DFT results

crystal, space group, method, largest atomic magnetic moment [μB], magnetization [T], ferromagnetic stabilization energy relative to the lowest competing magnetic order [meV per magnetic atom]
CuK4O4, "P-1, triclinic", r²SCAN, 1.02, 0.00, -3